Calculated properties

| Formula | System | Method | Remark | Result |
|---|---|---|---|---|
| an isolated pair of neutral V and Cd atoms | lowest electronic state found, relative to the separate atoms | scalar-relativistic LDA | not checked against measurements | interaction energy (0.25 Å apart) 11225.1 eV; interaction energy (0.3 Å apart) 7266.7 eV; interaction energy (0.35 Å apart) 4885.6 eV; interaction energy (0.4 Å apart) 3412.8 eV; interaction energy (0.45 Å apart) 2457.8 eV; interaction energy (0.5 Å apart) 1820.4 eV |
| S–Cl pair (neutral atoms, isolated) | zero of energy at infinitely separated atoms, lowest electronic state obtained | scalar-relativistic LDA | not checked against measurements | interaction energy (1.6 Å apart) -1.387 eV; interaction energy (1.8 Å apart) -3.724 eV |
| Kr–Ta pair (neutral atoms, isolated) | zero of energy at infinitely separated atoms, lowest electronic state obtained | scalar-relativistic LDA | not checked against measurements; lacks spin-orbit coupling, which matters here | interaction energy (3 Å apart) -0.127 eV; interaction energy (3.25 Å apart) -0.128 eV; interaction energy (3.5 Å apart) -0.115 eV |
| Ca–Os pair (neutral atoms, isolated) | zero of energy at infinitely separated atoms, lowest electronic state obtained | scalar-relativistic Hartree-Fock | not checked against measurements; lacks spin-orbit coupling, which matters here | interaction energy (1.6 Å apart) 11.38 eV; interaction energy (1.8 Å apart) 5.914 eV; interaction energy (2 Å apart) 3.417 eV; interaction energy (2.2 Å apart) 1.701 eV |
| Zn–Sn pair (neutral atoms, isolated) | zero of energy at infinitely separated atoms, lowest electronic state obtained | scalar-relativistic PBE0 | not checked against measurements | interaction energy (0.7 Å apart) 695.6 eV; interaction energy (0.8 Å apart) 428.8 eV; interaction energy (0.9 Å apart) 271.0 eV; interaction energy (1 Å apart) 169.3 eV; interaction energy (1.1 Å apart) 105.6 eV; interaction energy (1.2 Å apart) 66.76 eV |
| K–Rh pair (neutral atoms, isolated) | zero of energy at infinitely separated atoms, lowest electronic state obtained | scalar-relativistic Hartree-Fock | not checked against measurements | interaction energy (2 Å apart) 3.134 eV; interaction energy (2.2 Å apart) 1.797 eV |
| an isolated pair of neutral In and Os atoms | lowest electronic state found, relative to the separate atoms | scalar-relativistic PBE0 | not checked against measurements | interaction energy (0.9 Å apart) 450.9 eV; interaction energy (1 Å apart) 283.2 eV |
| Fe–Hg pair (neutral atoms, isolated) | zero of energy at infinitely separated atoms, lowest electronic state obtained | scalar-relativistic ωB97M-V | not checked against measurements | interaction energy (1.4 Å apart) 34.21 eV; interaction energy (1.5 Å apart) 23.05 eV; interaction energy (1.6 Å apart) 15.41 eV; interaction energy (1.8 Å apart) 6.865 eV; interaction energy (2 Å apart) 2.977 eV; interaction energy (2.2 Å apart) 1.268 eV |
| Si–Pd pair (neutral atoms, isolated) | zero of energy at infinitely separated atoms, lowest electronic state obtained | scalar-relativistic MP2 | not checked against measurements; less sure, as one determinant describes the pair poorly | interaction energy (0.8 Å apart) 261.9 eV |
| C–Hg pair (neutral atoms, isolated) | zero of energy at infinitely separated atoms, lowest electronic state obtained | scalar-relativistic r²SCAN | not checked against measurements | interaction energy (0.2 Å apart) 7572.3 eV; interaction energy (0.25 Å apart) 4687.2 eV; interaction energy (0.3 Å apart) 3073.5 eV; interaction energy (0.35 Å apart) 2077.6 eV; interaction energy (0.4 Å apart) 1450.4 eV; interaction energy (0.45 Å apart) 1045.3 eV |
| Li–C pair (neutral atoms, isolated) | zero of energy at infinitely separated atoms, lowest electronic state obtained | scalar-relativistic ωB97M-V | not checked against measurements | interaction energy (0.05 Å apart) 3906.1 eV; interaction energy (0.07 Å apart) 2527.4 eV; interaction energy (0.1 Å apart) 1549.7 eV; interaction energy (0.125 Å apart) 1121.0 eV; interaction energy (0.15 Å apart) 848.1 eV; interaction energy (0.2 Å apart) 523.8 eV |
| Zr + Zr system (two neutral atoms in free space) | zero of energy at infinitely separated atoms, lowest electronic state obtained | scalar-relativistic ωB97M-V | not checked against measurements | interaction energy (0.3 Å apart) 9826.1 eV; interaction energy (0.4 Å apart) 4670.1 eV; interaction energy (0.45 Å apart) 3344.8 eV; interaction energy (0.5 Å apart) 2386.0 eV; interaction energy (0.6 Å apart) 1313.0 eV; interaction energy (0.7 Å apart) 787.6 eV |
| Na–I pair (neutral atoms, isolated) | zero of energy at infinitely separated atoms, lowest electronic state obtained | scalar-relativistic Hartree-Fock | not checked against measurements | interaction energy (1.8 Å apart) 4.563 eV; interaction energy (2 Å apart) 0.898 eV; interaction energy (2.2 Å apart) -1.044 eV |
| Ti–Sr pair (neutral atoms, isolated) | zero of energy at infinitely separated atoms, lowest electronic state obtained | scalar-relativistic CCSD(T) | not checked against measurements | interaction energy (0.9 Å apart) 202.3 eV; interaction energy (1 Å apart) 131.5 eV; interaction energy (1.1 Å apart) 86.77 eV; interaction energy (1.2 Å apart) 57.80 eV; interaction energy (1.3 Å apart) 39.05 eV; interaction energy (1.4 Å apart) 26.53 eV |
| Y–Ir pair (neutral atoms, isolated) | zero of energy at infinitely separated atoms, lowest electronic state obtained | scalar-relativistic PBE0 | not checked against measurements; lacks spin-orbit coupling, which matters here | interaction energy (1.1 Å apart) 137.9 eV; interaction energy (1.2 Å apart) 83.03 eV; interaction energy (1.3 Å apart) 48.90 eV; interaction energy (1.4 Å apart) 27.48 eV; interaction energy (1.5 Å apart) 14.06 eV; interaction energy (1.6 Å apart) 5.750 eV |
| Ti–Ir pair (neutral atoms, isolated) | zero of energy at infinitely separated atoms, lowest electronic state obtained | scalar-relativistic MP2 | not checked against measurements; lacks spin-orbit coupling, which matters here | interaction energy (1 Å apart) 129.3 eV; interaction energy (1.1 Å apart) 74.57 eV; interaction energy (1.2 Å apart) 41.09 eV |